First-principles data

GaAl2As3 (Imm2) / r²SCAN / unit-cell edge length a 4.014 Å / lattice parameter b 12.04 Å / cell length c 5.671 Å / ρ 4.223 g/cc / average distance from each atom to its closest neighbor 2.456 Å / distance from aluminum to the closest atom in its first coordination shell 2.455 Å
hexagonal WC (P-6m2) / r²SCAN / unit-cell edge length a 2.912 Å / cell length c 2.836 Å / ρ 15.61 g/cc / average distance from each atom to its closest neighbor 2.199 Å / average distance between C and its 6 nearest neighbours 2.199 Å; vs observed: a = 2.91 Å (hP2), density 15.6 g/cm³ (hexagonal)
HfTaGe (hafnium tantalum germanide) (I4/mmm) / r²SCAN / unit-cell edge length a 3.853 Å / cell length c 14.73 Å / ρ 13.12 g/cc / average distance from each atom to its closest neighbor 2.753 Å / average distance between Hf and its 5 nearest neighbours 2.786 Å
Au2B (gold boride) (P63/mmc) / GGA-PBEsol / unit-cell edge length a 3.102 Å / cell length c 10.14 Å / ρ 15.91 g/cc / average distance from each atom to its closest neighbor 2.268 Å